| formula | system | theory | algebraically smallest sum of Hirshfeld atomic spin populations over one NMe2 ligand | maximum integrated Hirshfeld spin density on one dimethylamino group |
|---|---|---|---|---|
| gaseous Zr(NCO)(NMe2)3⁺ | doublet, cation of: tris(dimethylamido)(isocyanato)zirconium | ωB97X-D3(BJ) | 0.02 | 0.91 |